We ran r2SCAN+rVV10 on the reaction Si-Si + HCl → Si-Cl + H-Si of one molecule with one Si-Si bond in x = 1.5 composition of a-SiOₓ modeled by Si₄₄O₆₆ (one 2.38 Å bond screened for low saddle-point energy, nearest neighbours 3 O plus 1 Si for the attacked Si and 2 O plus 2 Si for the leaving Si, whose remaining bonds lie 108°, 108° and 115° from this one) (remark: this method missed its lab check on reaction energies; the glass is a bond-switching model) and found that its free energy of reaction (each gas at 1 bar, 25 °C) is -0.34 eV, its free energy of reaction (each gas at 1 bar, 400 °C) is 0.26 eV and its free energy of reaction (each gas at 1 bar, 900 °C) is 1.05 eV.
When the reaction In-O + H2 → In-H + H-O of one molecule with one In-O bond in vitreous In₂O₃ (for one 2.13 Å bond chosen for a low-energy transition state, attacked In bonded to 5 O, leaving O bonded to 4 In at 102°, 112° and 141° to that bond) is calculated with r2SCAN+rVV10 (remark: this method missed its lab check on reaction energies; a learned potential made the glass; other bonds change too; the search is unsure in glasses with a metal; reducing the cations instead may be far more favourable; includes a lasting rearrangement of the glass), the free energy of reaction (each gas at 1 bar, 25 °C) is 0.87 eV, the free energy of reaction (each gas at 1 bar, 400 °C) is 1.37 eV and the free energy of reaction (each gas at 1 bar, 900 °C) is 2.04 eV.
We ran r2SCAN+rVV10 on the reaction Si-CH3 + HBr → Si-Br + CH4 of one molecule with one Si-CH3 bond in amorphous carbon-doped silicon oxide (SiCOH) with a methyl/Si molar ratio of unity (represented by Si₂₂C₂₂O₃₃H₆₆) (typical bond of 1.84 Å, Si under attack with bonds to O at 1.63, 1.63, 1.63 Å and to C at 1.84 Å, leaving C bonded to 3 H and 1 Si, making 111°, 111° and 111° with the bond) (remark: this method missed its lab check on reaction energies; the glass is a bond-switching model) and found that its free energy of reaction (each gas at 1 bar, with the by-product removed to the gas, 25 °C) is -0.92 eV, its free energy of reaction (each gas at 1 bar, with the by-product removed to the gas, 400 °C) is -0.87 eV and its free energy of reaction (each gas at 1 bar, with the by-product removed to the gas, 900 °C) is -0.78 eV.
When the reaction Si-O + HBr → Si-Br + H-O of one molecule with one Si-O bond in a-SiO₂ (1 OH per 6 Si, Si₃₆O₇₅H₆ supercell) (at one Si–O–Si linkage of 141°, 1.61 Å breaking bond selected for a low-energy final state, target Si bonded to 4 O, leaving O to 2 Si) is calculated with r2SCAN+rVV10 (remark: this method missed its lab check on reaction energies; the glass is a bond-switching model), the free energy of reaction (each gas at 1 bar, 25 °C) is 0.46 eV, the free energy of reaction (each gas at 1 bar, 400 °C) is 1.04 eV and the free energy of reaction (each gas at 1 bar, 900 °C) is 1.77 eV.
We ran r2SCAN+rVV10 on the reaction Si-N + HCl → Si-Cl + H-N of one molecule with one Si-N bond in Si-rich a-SiN:H with 13 at.% H (Si₅₂N₅₆H₁₆ model) (at one 1.76 Å bond picked for a low product, with the attacked Si bonded to 1 H, 2 N and 1 Si, and the leaving N to 3 Si at angles of 119° and 125° to the bond) (remark: this method missed its lab check on reaction energies; the glass is a bond-switching model) and found that its free energy of reaction (each gas at 1 bar, 25 °C) is -0.37 eV, its free energy of reaction (each gas at 1 bar, 400 °C) is 0.22 eV and its free energy of reaction (each gas at 1 bar, 900 °C) is 0.97 eV.